DFT results

formula & method & remark & result \\
\hline
R-3m Y2C(0001) on P42/mnm ZnF2(100) & r2SCAN+rVV10 with HSE06 band edges & this method failed a lab check: a barrier's change between two metals on one substrate & Φ_Bn 0.24 eV; Φ_Bp 5.92 eV \\
C2/m Ga4GeO8(001) with a P63/mmc Hf(10-11) overlayer & r2SCAN+rVV10 with HSE06 band edges & this method failed a lab check: a barrier's change between two metals on one substrate & Φ_Bn 0.37 eV; Φ_Bp 3.88 eV \\
Na(110) on ZrSiO4(100) (zircon structure) & r2SCAN+rVV10 with HSE06 band edges & - & Φ_Bn 1.02 eV \\
Lu on BAs(001) & r2SCAN with HSE06 band edges & this method failed a lab check: a barrier's change between two contacts on one III–V crystal; this method failed a lab check: a barrier's change between two nitrides or other such compounds on Si or Ge & Φ_Bn 0.94 eV; Φ_Bp 0.82 eV \\